Computed values

1. 4H-SiC, defect pair of vanadium replacing silicon and a silicon-on-carbon antisite, 4H polytype, charge +2, Cs symmetry, local vibrational mode: the 5th highest of 5, mostly of atoms other than the defect's Si, in a phonon gap: r²SCAN kinetic energy distribution (KED) fraction for one carbon atom 1.92 Å from the defect's silicon 0.32, squared amplitude of the normalized mass-weighted eigenvector on a nearby C atom (larger value of 2 such atoms) 0.23, fractional contribution of a nearby carbon atom to the kinetic energy of the mode (lesser of 2 such contributions) 0.09